Calculated properties

[HSE06 ΔSCF on r2SCAN+rVV10 geometries] bare monoclinic HfO2(-111), surface O atom (bonded to H and 2 Hf; donating an H bond to S; 0.1 Å above the adsorbate-free surface's top heavy atom) beside reacted MeSH (split into CH3S (on Hf) and H (on O)), coverage 0.76 per nm² (remark: its lab check passed, but had no case like this; other products may be lower): binding energy Eb of the oxygen 1s level with respect to the vacuum level of the surface without adsorbates (calibrated to one measured line) = 536.83 eV, oxygen 1s core-electron binding energy shift (ΔCEBE) from the same level in the substrate = 1.35 eV